{"compound": "rutile SnO2", "space_group": "P42/mnm", "system": "Rh on Sn's site, charge +1, spin 1, about D2h symmetry, nucleus: Sn with 6 O at 2.05 to 2.13 Å, 3.73 Å from the atom with the most spin, mean of 4 alike", "method": "DD-PBE0 on HSE06 geometries", "remark": "the isotropic part lacks core polarization", "¹¹⁹Sn isotropic hyperfine parameter [MHz]": 13.6, "A_dip(¹¹⁹Sn) (A∥ = A_iso + 2A_dip) [MHz]": 0.40}